DFT results

LAK run on WTe₂ (tungsten telluride), sheet, biaxially strained in plane by +1.6% finished: IP = 4.79 eV
DFT-LDA run on In₃GaTe₂Se₂, sheet, uniaxial strain of -2% in the sheet plane, transverse to the shortest primitive vector (remark: doubtful) finished: IP = 5.76 eV
r2SCAN meta-GGA run on InGaSe₂ (indium gallium selenide), sheet, keeping the InGaS₂ lattice (remark: doubtful) finished: IP = 5.86 eV
PBEsol+D3(BJ) run on Bi₂S₃ (bismuth sulfide), sheet finished: IP = 6.29 eV
SCAN run on CdI₂ (cadmium iodide), sheet, biaxially strained in plane by +2.25% finished: IP = 6.80 eV
DFT (PBEsol) run on Mo₂S₃Se, sheet (remark: doubtful) finished: IP = 5.59 eV
HSE06 hybrid DFT run on Hf₂TiS₅Se, sheet, keeping the Hf₂ZrS₅Se lattice finished: IP = 6.63 eV
rSCAN run on SnGeBi₄Te₈, sheet finished: IP = 5.06 eV
DFT (PBEsol) run on ZrS₂ (zirconium sulfide), sheet finished: IP = 6.37 eV
DFT (PBE) run on Mg2Cd2I5Cl3, sheet, +4% biaxial strain in its plane finished: IP = 6.36 eV
DFT (PBE) run on Mo₂Se₃S, sheet (remark: doubtful) finished: IP = 5.61 eV
DFT (PBEsol) run on Bi₄SeTe₅, sheet (remark: doubtful: the k-points may have missed a band edge, or a crossing of bands) finished: IP = 5.40 eV